Calculated properties

Calculations on H interstitial in 3:1:1 (In:Ga:Zn) amorphous In-Ga-Zn oxide with HSE06 (relaxed in HSE06) (remark: a learned potential made the glass; not checked against measurements; some of its traps are shallow in r2SCAN, and may ionise in a larger cell) yield a standard deviation σ across sites of the energy of H bound as O–H beside two trapped electrons with respect to hydridic H, both at charge -1 of 0.37 eV.
Calculations on interstitial H in amorphous In-Ga oxide (In:Ga = 1:2) with HSE06 (relaxed in HSE06) (remark: a learned potential made the glass; not checked against measurements; some of its traps are shallow in r2SCAN, and may ionise in a larger cell) yield a standard deviation σ across sites of the energy of H bound as O–H beside two trapped electrons with respect to hydridic H, both at charge -1 of 0.39 eV.
Calculations on H interstitial in 3:2:1 (In:Ga:Zn) amorphous In-Ga-Zn oxide with HISS (remark: a learned potential made the glass; not checked against measurements; some of its traps are shallow in r2SCAN, and may ionise in a larger cell) yield a standard deviation σ across sites of the energy of H bound as O–H beside two trapped electrons with respect to hydridic H, both at charge -1 of 0.53 eV.
Calculations on H interstitial in 2:2:1 (In:Ga:Zn) amorphous In-Ga-Zn oxide with HISS (remark: a learned potential made the glass; not checked against measurements; some of its traps are shallow in r2SCAN, and may ionise in a larger cell) yield a standard deviation σ across sites of the energy of H bound as O–H beside two trapped electrons with respect to hydridic H, both at charge -1 of 0.41 eV.
With DFT-r2SCAN, we obtain for interstitial H in amorphous In-Zn-O with an In/Zn atomic ratio of 5/1 (remark: a learned potential made the glass; not checked against measurements; some of its traps are shallow in r2SCAN, and may ionise in a larger cell) a standard deviation σ across sites of the energy of H bound as O–H beside two trapped electrons with respect to hydridic H, both at charge -1 of 0.40 eV.
With DFT-HSE06, we obtain for hydrogen interstitial (H_i) in low-density amorphous InGaZnO4, density 5.24 g/cc (remark: a learned potential made the glass; not checked against measurements; some of its traps are shallow in r2SCAN, and may ionise in a larger cell) a standard deviation σ across sites of the energy of H bound as O–H beside two trapped electrons with respect to hydridic H, both at charge -1 of 0.38 eV.
With DD-PBE0, we obtain for interstitial H in amorphous In-Ga-Zn oxide (In:Ga:Zn = 5:1:6) (remark: a learned potential made the glass; not checked against measurements; some of its traps are shallow in r2SCAN, and may ionise in a larger cell) a standard deviation σ across sites of the energy of H bound as O–H beside two trapped electrons with respect to hydridic H, both at charge -1 of 0.42 eV.